Simulation summary

[PBEsol] trigonal ZrRuP [P31m, #157], neutral P vacancy defect (next to 6 Ru and 3 Zr), 27-site supercell: D(E) averaged from about 0.4 eV below to about 0.4 eV above EF = 0.479 states/eV per atom
[PBE] YCuAs2 [P4/nmm]: D(E) averaged from about 0.4 eV below to about 0.4 eV above EF = 0.237 states/eV per atom
[PBE] cubic LuAg [Pm-3m, #221], Cd substituting for Ag, 1 out of 16: D(E) averaged from about 0.4 eV below to about 0.4 eV above EF = 0.609 states/eV per atom
[PBEsol] trigonal Hf3CN2 [P-3m1, #164], B substituting for N, 1 out of 8: D(E) averaged from about 0.4 eV below to about 0.4 eV above EF = 0.228 states/eV per atom
[PBE] trigonal Ti2InN3 [P-3m1, #164]: D(E) averaged from about 0.4 eV below to about 0.4 eV above EF = 0.284 states/eV per atom
[r²SCAN] tetragonal Fe6Co6PtNi [P4mm, #99], Ru substituting for Co (site 4 of 6), 8.33% Ru doping: D(E) averaged from about 0.4 eV below to about 0.4 eV above EF = 0.587 states/eV per atom, near-EF spin polarization = -44.08 %, net spin magnetic moment per cell = 59.64 μ_B, maximum spin magnetic moment on a single atom = 3.113 μ_B
[LDA] ZrTiNO [R3m]: D(E) averaged from about 0.4 eV below to about 0.4 eV above EF = 0.422 states/eV per atom
[PBE] rhombohedral SiSn [R3m, #160], Ga substituting for Si (site 5 of 5), 6.67% Ga doping: D(E) averaged from about 0.4 eV below to about 0.4 eV above EF = 0.188 states/eV per atom
[r²SCAN] AgCuSn [I4/mmm]: D(E) averaged from about 0.4 eV below to about 0.4 eV above EF = 0.318 states/eV per atom
[PBE] tetragonal MgNiH2 [P4/mmm, #123], +1% biaxial strain in the (001) plane, indexed on the ordered cell: D(E) averaged from about 0.4 eV below to about 0.4 eV above EF = 0.178 states/eV per atom
[rev-vdW-DF2] triclinic Sb4As3Br3 [P-1, #2]: D(E) averaged from about 0.4 eV below to about 0.4 eV above EF = 0.216 states/eV per atom
[r2SCAN+D3(BJ)-ATM] orthorhombic NbMoSe4 [Pmma, #51] (remark: doubtful): D(E) averaged from about 0.4 eV below to about 0.4 eV above EF = 0.464 states/eV per atom
[LDA] trigonal InBAs2 [P3m1, #156], neutral As vacancy defect (3-fold site), 36-site supercell: D(E) averaged from about 0.4 eV below to about 0.4 eV above EF = 0.204 states/eV per atom
[PBE] orthorhombic Mo3Fe3Ge2 [Pmmm, #47]: D(E) averaged from about 0.4 eV below to about 0.4 eV above EF = 0.878 states/eV per atom, near-EF spin polarization = -23.35 %, maximum spin magnetic moment on a single atom = 2.334 μ_B
[LDA] hexagonal HfMoN2 [P-6m2, #187], Zr substituting for Hf, 11.1% Zr doping (remark: doubtful: differences from other cells or methods may come from unequal k-meshes, smearings or other settings): D(E) averaged from about 0.4 eV below to about 0.4 eV above EF = 0.542 states/eV per atom
[LDA] CoCuInSb [Pmn21]: D(E) averaged from about 0.4 eV below to about 0.4 eV above EF = 0.629 states/eV per atom
[r²SCAN] tetragonal TiNbRu4Al2 [P4/mmm, #123], neutral Ti on the Al site (site 2 of 2), 32-site supercell: D(E) averaged from about 0.4 eV below to about 0.4 eV above EF = 0.494 states/eV per atom
[LDA] monoclinic SnPbSi4C5Ge [Cm, #8]: D(E) averaged from about 0.4 eV below to about 0.4 eV above EF = 0.109 states/eV per atom
[LAK] trigonal AuCuSn2 [P-3m1, #164] (remark: doubtful: the average over energy may be far from the value at the Fermi level itself, and can even change the other way): D(E) averaged from about 0.4 eV below to about 0.4 eV above EF = 0.301 states/eV per atom
[MS2] spinel CuCo2S4: D(E) averaged from about 0.4 eV below to about 0.4 eV above EF = 0.398 states/eV per atom
[PBE] TaVSn4S2Se10, ultrathin sheet: D(E) averaged from about 0.4 eV below to about 0.4 eV above EF = 0.307 states/eV per atom, mixing energy relative to isostructural VSn2SSe5 and TaSn2SSe5 sheets = -0.651 meV per atom
[r²SCAN] orthorhombic FeB4: D(E) averaged from about 0.4 eV below to about 0.4 eV above EF = 0.337 states/eV per atom
[vdW-DF] orthorhombic VW2NbS8 [Pmm2, #25]: D(E) averaged from about 0.4 eV below to about 0.4 eV above EF = 0.288 states/eV per atom, near-EF spin polarization = -15.69 %, maximum spin magnetic moment on a single atom = 0.980 μ_B
[PBE] monoclinic AgPdZn2 [P2/m, #10]: D(E) averaged from about 0.4 eV below to about 0.4 eV above EF = 0.283 states/eV per atom
[vdW-DF2] rhombohedral CuZn [R-3m, #166]: D(E) averaged from about 0.4 eV below to about 0.4 eV above EF = 0.261 states/eV per atom
[PBEsol] hcp Ti, neutral single vacancy, 36-site supercell: D(E) averaged from about 0.4 eV below to about 0.4 eV above EF = 1.246 states/eV per atom
[PBEsol] orthorhombic MnCoP [Pnma, #62]: D(E) averaged from about 0.4 eV below to about 0.4 eV above EF = 0.541 states/eV per atom, near-EF spin polarization = -15.52 %, maximum spin magnetic moment on a single atom = 2.578 μ_B
[r²SCAN] C15 ZrZn2 [Fd-3m, #227] (remark: doubtful): D(E) averaged from about 0.4 eV below to about 0.4 eV above EF = 0.927 states/eV per atom
[r²SCAN] tetragonal Au2GaSn2Bi [P-4m2, #115] (remark: doubtful): D(E) averaged from about 0.4 eV below to about 0.4 eV above EF = 0.467 states/eV per atom
[optB88-vdW] monoclinic TaMoSe4 [C2/m, #12] (remark: doubtful): D(E) averaged from about 0.4 eV below to about 0.4 eV above EF = 0.481 states/eV per atom
[PBE] trigonal Zr10AlGaSn6 [P-31m, #162], Hf substituting for Zr (site 2 of 3), 10% Hf doping: D(E) averaged from about 0.4 eV below to about 0.4 eV above EF = 0.619 states/eV per atom
[LDA] 1T-TaS2, P substituting for S, 1 out of 18: D(E) averaged from about 0.4 eV below to about 0.4 eV above EF = 0.451 states/eV per atom